Calculated properties

unsupported (010) nanosheet comprising 6 cationic layers of orthorhombic Pca21-ZrO2, polar axis c, 2×1 cell, bare surfaces, 1 Ge substituting for Zr per 54 Å² cell, dopants in the second cation layer / one-shot HSE06 on r²SCAN+rVV10 orbitals and geometries (remark: not checked against measurements; the k-mesh can miss a band edge) / ionisation energy (face near the dopants) 8.49 eV / ionisation energy (far face) 8.77 eV / electron affinity (face near the dopants) 3.38 eV / electron affinity (far face) 3.66 eV / calculated band gap (counting any surface states) 5.11 eV
bare Si(001)-2×1, gain peak (mostly the Ge-H stretch of GeH3 bonded to Si; the higher in wavenumber of 2 such) in the infrared difference spectrum (after less before, reacting groups only, field normal to the surface, 20 cm-1 line width) of the step GeH4(g) → GeH3* + H* (at the two atoms of one dimer (bare Si and bare Sn)), slab model with a cell area of 2.4 nm² / r²SCAN+rVV10 (remark: not checked against measurements; the product may have lower forms) / infrared intensity gained (per cell, as that of one line of the same height) 32 km/mol
the aqueous cleavage of the Si-C bond of Si(OH)3-CH3 (a cluster model of a low-k organosilicate) by HF2⁻, 1 further explicit water, etchant at 1 mol/L, associative path / B3LYP-D4/C-PCM (remark: this method missed its lab check; B3LYP-D4 and ωB97M-V disagree, so the saddle may be misplaced; with so few waters the barrier may be far off) / Gibbs energy rise at 25 °C (between the two points that set ωB97M-V's barrier) 180.7 kJ/mol
4H-carborundum in P63mc, No. 186, interstitial Ta atom, 4H polytype, charge state +3 / PBEsol (partly with r²SCAN force constants) + T-matrix (remark: not checked against measurements; the defect's scattering is probably a little low; a charged defect's resonance can depend on the cell's size; from a small supercell, whose images affect the defect strongly) / lowest resonant phonon-scattering frequency (sharp or broad, from the scattering phase shifts) 3.4 THz
Ga impurity at the Sigma 3 (111) symmetric tilt boundary about [1-10] in bcc Mo, Mo substitutional site, 1.9 Å off the boundary plane, 1 solute/0.69 nm² / r2SCAN meta-GGA (remark: this method missed its lab check) / segregation energy from a substitutional site in bulk Mo (negative if bound) -0.15 eV
MgCl2(10-14), ligand transfer Cl* + Hacnac → acnac* + HCl (acnac = 4-iminopent-2-en-2-olate), which hands acnac to a top Mg atom (originally bonded to 5 Cl), 1.56 nm² cell / rev-vdW-DF2//r²SCAN+rVV10 (remark: not checked against measurements) / adsorption energy before reaction (negative if bound) -1.38 eV / reaction energy (from the separated reactants to the adsorbed products, before desorption) 0.18 eV / reaction energy (from the separated reactants to the separated products, in the surface's lowest form found) 0.10 eV
amorphous SrTiO3, reaction Ti-O + NH3 → Ti-NH2 + H-O of one molecule with one Ti-O bond, at one 1.77 Å bond picked for a low transition state, with the attacked Ti bonded to 5 O, and the leaving O to 1 Ti and 3 Sr at angles of 91°, 100° and 147° to the bond / r²SCAN+rVV10 (remark: barely checked against measurements; a learned potential made the glass; other bonds change too; probably about 0.2 eV too low, to judge by coupled cluster on molecules; the search is unsure in glasses with a metal; the attacked bond doesn't fully break) / transition-state energy (relative to the free gas and the empty glass) 0.48 eV
aqueous-phase acidic hydrolysis of the silicon–nitrogen bond by H3O⁺ in silicon nitride modeled as the SiF3-NHSi(NH2)3 cluster, 3 extra explicit H2O, [etchant] = 1 M, associative pathway / r²SCAN-D4/SMD//B3LYP-D4 (remark: this method missed its lab check) / Gibbs energy of the reactant complex relative to the separated reactants (25 °C) -12.4 kJ/mol / Gibbs energy of the first transition state relative to the separated reactants (Si-O forms, 25 °C) -4.2 kJ/mol / Gibbs energy of the first intermediate relative to the separated reactants (adduct, 25 °C) -31.7 kJ/mol / Gibbs energy of the second intermediate relative to the separated reactants (adduct, 25 °C) -43.4 kJ/mol / Gibbs energy of the third transition state relative to the separated reactants (H transfer, 25 °C) -21.5 kJ/mol / Gibbs energy of the third intermediate relative to the separated reactants (adduct, 25 °C) -39.2 kJ/mol
diamond-cubic Ge in Fd-3m, Ga on Ge's site next to interstitial F, at the measured lattice, charge 0, C1 but nearly Cs symmetry, local vibrational mode: the 2nd highest of 2 / RPBE / harmonic wavenumber (64-site cell, one k-point) 308 cm-1
Ir(111)-(2×2) with 0.25 ML of O in fcc sites, O atom (bonded to H and C; donating an H bond to O) of intact adsorbed EtCOOH, coverage = 0.98/nm2 / PBEsol ΔSCF on r²SCAN+rVV10 geometries (remark: not checked against measurements; at best metastable, as a reacted form is lower) / core-level O 1s binding-energy shift (relative to O bonded to H and C in gaseous EtCOOH, after adding the adsorbate-free surface's work function) -1.16 eV
(10-10)-oriented AlN functionalized with a single NH2 at every surface Al site and a single H at every surface N site, reaction N-AlMeCl* + NH2 → N-AlCl(NH2)* + Me (ligand's substitution by a radical; following N-H* + AlMe2Cl → N-AlMeCl* + CH4; the grafted Al is bonded to one N and one NH2 of the surface), computational cell spanning 0.93 nm^2 / transition-state theory on RPBE//r²SCAN+rVV10 (remark: not checked against measurements) / log10 of the rate of crossing the barrier in s⁻¹ (from the gas at 1 Torr, per free site, 100 °C) -12.6 / log10 of the rate of crossing the barrier in s⁻¹ (from the gas at 1 Torr, per free site, 200 °C) -9.4 / log10 of the rate of crossing the barrier in s⁻¹ (from the gas at 1 Torr, per free site, 300 °C) -7.2 / log10 of the rate of crossing the barrier in s⁻¹ (from the gas at 1 Torr, per free site, 400 °C) -5.7
the aqueous cleavage of the Hf-N bond of Hf(NH2)3-NHHf(NH2)3 (a cluster model of a nitrogen-rich nitride of Hf) by F⁻, 3 further explicit waters, etchant at 1 mol/L, a path on which the metal first binds the new group / ωB97M-V/SMD//B3LYP-D4 (remark: this method missed its lab check; the change with temperature is unreliable; another path, with a much lower barrier, may be taken instead; the metal has fewer neighbors than in many solids, so may react far more easily than its film; the metal may hold too few waters; ωB97M-V's barriers on metals are below measured ones; forms with a further bridge, which can be much lower, were left out) / Gibbs energy barrier at 80 °C (largest rise from the reactants or any minimum reached first) 56.5 kJ/mol / log10 of the Eyring rate per bond in s⁻¹ (80 °C, 1 mol/L of etchant) 4.5
elemental tantalum (Ta) in Im-3m, No. 229, suspended 1.54 nm diameter [110]-oriented nanowire, 48 atoms per unit cell / r2SCAN meta-GGA (remark: magnetic here, unlike the bulk, perhaps spuriously; functionals differ widely on its moments) / largest atomic magnetic moment 0.49 μB / lowest atomic magnetic moment (negative if opposed to the largest) -0.49 μB / net sum of the atomic magnetic moments (per 48-atom cell) 0.00 μB
additional zinc atom in the amorphous GeO2 matrix, net charge 0, mean of per-cell minimum-energy sites / r²SCAN+rVV10 on r²SCAN geometries (remark: not checked against measurements; a learned potential made the glass) / solution energy (against bulk Zn) -0.51 eV / solution energy (against a free Zn atom) -2.19 eV
HfO2 in Pca21, Si on Hf's site next to Si on Hf's site, charge +1, spin 1/2, about C1 symmetry, nucleus: O with 1 Si at 1.65 Å and 2 Hf at 2.17 to 2.31 Å, 2.53 Å from the atom with the most spin / DD-PBE0 on HSE06 geometries (remark: a lower, rearranged state exists; the electron may be partly the host's own) / isotropic ¹⁷O hyperfine coupling a -16.9 MHz / axial ¹⁷O hyperfine coupling b (A∥ = a + 2b) -11.7 MHz / quadrupole coupling eQVzz/h of ¹⁷O -4.41 MHz / net spin on the atom (in its Voronoi cell) 0.066 electrons
interstitial Pt in organosilicate glass (SiCOH) with CH2 making up a quarter of the inter-silicon bridges, net charge 0, mean of per-cell minimum-energy sites / r2SCAN meta-GGA (remark: the glass is a bond-switching model) / Bader charge of Pt -0.55 e / net spin moment 0.0 μB
hydroxylated β-Ga2O3(010) with 5.8 terminal and 5.8 bridging OH/nm², reaction O-InMe(dmp)* + H2O → O-In(OH)(dmp)* + CH4 (co-reactant's ligand exchange; following O-H* + InMe2(dmp) → O-InMe(dmp)* + CH4; the grafted In is bonded to two OH of the surface; dmp = 3-dimethylaminopropyl), 1.37 nm² simulation cell / r²SCAN+rVV10 / Bader charge of the reacting In atom at the transition state 1.69 e / Bader charge of the reacting C atom at the transition state -0.41 e
gaseous Zr(iPr)Cl3, name: trichloro(isopropyl)zirconium / binary-encounter-Bethe (BEB) theory on G0W0 levels//ωB97X-D3(BJ) (remark: not checked against measurements) / peak total electron-impact ionization cross section 23.4 Å² / electron energy at the peak of the ionization cross section 70 eV
amorphous oxide of In and Ga in the atomic ratio 2:1, H atom (of a hydroxyl; nearest O at 1.026 and 1.51 Å; its O has Ga at 1.86 Å (which has 5 O), In at 2.16 Å (5 O)) at interstitial H (charge +1; as a hydroxyl; nearest metals In at 2.3 Å, Ga at 2.4 Å, Ga at 2.7 Å, In at 3.0 Å and In at 3.2 Å) / HSE06 on r²SCAN geometries (remark: such values missed their lab check, which had only other elements; a learned potential made the glass) / quadrupole coupling C_Q of ²H 0.143 MHz / field-gradient asymmetry η 0.12
transition state of the gas-phase ligand metathesis of Co(CH2CHCH2)(CO)3 with TiCl4 yielding CoCl(CO)3 and Ti(CH2CHCH2)Cl3, step 1 of 2 on the singlet surface / ωB97X-D3(BJ) / Ti-C distance (bond that the reaction forms) 3.38 Å / Ti-C Mayer bond order (bond that the reaction forms) 0.10
the reaction Cu(acac)2* → Cu(acac)* + acac* on Al-terminated θ-CuAl2(001) precovered with 1.6 CH3CH(CH2)CH3 per nm², 1.83 nm² cell, acac: acetylacetonate / r²SCAN+rVV10//rev-vdW-DF2 (remark: the same calculation in rev-vdW-DF2 missed its lab check on clean surfaces' barriers; the surface itself rearranges; a bond is so stretched that an adsorbate may be little more than its pieces; the layer rearranges into a lower form than its reference; an adsorbed state may be short-lived; it may split as it lands; counts from the reactant's rearranged layer) / activation barrier from the adsorbed reactant 0.04 eV
interstitial O near the interface of nitrided SiO2 on Si(110), 9.4 Å into the Si from interface 2, bonded to 2 Si at charge 0, Fermi level at the VBM of Si, against O2 molecules / HISS (remark: one site in one model; not checked against measurements) / formation energy (charge 0) -2.99 eV
NH2/NH-terminated β-Si3N4(0001) (6.0 and 6.0 nm⁻², respectively), etch step (*N)2(*NH)Si(NH2) + HF(g) + MeOH(g) → (*N)2(*NH)SiF + CH3OH(g) + NH3(g) (HF replacing NH2, with MeOH as the proton's relay), in-plane supercell area: 1.50 nm2 / HSE06-D3(BJ)//r²SCAN+rVV10 (remark: r2SCAN+rVV10 missed its lab check on barriers) / transition-state energy (relative to the separated reactants) -0.11 eV / reverse barrier (from the adsorbed products) 1.55 eV
gaseous Re(CH3O)Cl4 / ωB97M-V//ωB97X-D3(BJ) (remark: the singlet is spin-contaminated, so the true gap may be twice this; strong spin-orbit coupling is left out) / energy of the singlet relative to the triplet 31.4 kJ/mol
cation–anion codoped Pca2₁ Hf0.5Zr0.5O2 (Y on 3.12% of cation sites, H on 1.56% of anion sites), σ = 0, Zr16Hf15YO63H SQS (one configuration), homogeneous P reversal through Pbcm, O anions traversing the metal planes / r²SCAN+rVV10 / volume per cation site (at the transition state) 32.83 Å³ / calculated band gap (at the transition state) 4.68 eV
amorphous oxide of In and Ga in the atomic ratio 3:1, O atom (bonded to 3 In; to 4 In without the defect; 2.73 Å from the defect) at an O vacancy with one H 3.2 Å away (charge -1; as H on metal; the missing O was bonded to 4 In; the metals nearest to the vacant site are In at 1.8 Å, In at 1.8 Å, In at 2.4 Å, In at 3.8 Å and In at 3.8 Å) / r2SCAN meta-GGA (remark: not checked against measurements; a learned potential made the glass; metals trap two of the electrons, and in HSE06 such forms are almost never as stable as charge +1; without the cell's charged background, about 0.2 eV higher per unit of positive charge; with the core hole its sign may differ) / initial-state O 1s binding-energy shift (relative to its element's mean in the defect-free film) -0.98 eV / initial-state O 1s binding-energy shift (relative to the same atom without the defect) -0.53 eV
a-Ru50Zr50, liquid-quenched, without atomic vibrations / PBEsol + Kubo-Greenwood (remark: the same calculation in r2SCAN missed its lab check on glasses; a learned potential made the glass) / residual resistivity 155 μΩ cm
reaction Ge(GeH3)(OH)2-GeH3 + OH⁻ (Ge-Ge cleavage, aqueous, Ge cluster model), 4 extra explicit H2O, [etchant] = 1 M, associative pathway / r²SCAN-D4/SMD//B3LYP-D4 (remark: this method missed its lab check; ωB97M-V's barriers for Ge and SiGe are far above those from measured etch rates) / Gibbs energy barrier at 25 °C (largest rise from the reactants or any minimum reached first) 57.0 kJ/mol / log10 of the Eyring rate per bond in s⁻¹ (25 °C, 1 mol/L of etchant) 2.8
diffusion of Zn along the boundary of a Σ7 (321)[-111] symmetric tilt bicrystal of fcc Rh / r2SCAN meta-GGA (remark: this method missed its lab check; may depend on the cell's width) / activation energy in the easiest direction minus the bulk's -1.65 eV / activation energy in the easiest direction minus the bulk's, plus the segregation energy -1.78 eV
substitutional Be on the W site in amorphous WN, averaged over sites / RPBE on r²SCAN geometries (remark: not checked against measurements; a learned potential made the glass; some hops differ from the host atom's; only 1 site gave a value; sites were chosen for an easy hop of the host's atom) / binding energy to a neighbouring W vacancy (positive if they attract) 0.89 eV
a shorted capacitor of polar (Pca21) Hf0.5Zr0.5O2 (111) between Pt(111) electrodes, 8 cation planes thick, ordered alloy, fcc Pt strained to fit the film, abrupt single-domain model, polarization counted from cubic fluorite, planes counted from the interface that the polarization points away from / r²SCAN+rVV10 (remark: not checked against measurements; an electrode reconstructed) / density of states at the Fermi level in cation plane 1 0.028 per eV per cation / density of states at the Fermi level in cation plane 2 0.0018 per eV per cation / density of states at the Fermi level in cation plane 3 9.2e-05 per eV per cation / density of states at the Fermi level in cation plane 4 5.4e-06 per eV per cation / density of states at the Fermi level in cation plane 5 6e-06 per eV per cation / density of states at the Fermi level in cation plane 6 0.00012 per eV per cation
diamond(111), with one H on each top C atom, after replacing 13.7 H per nm² by F, in-plane supercell area: 0.88 nm2 / r²SCAN+rVV10 (remark: this method missed its lab check on level shifts) / highest occupied level of the slab's upper half (relative to vacuum) -7.36 eV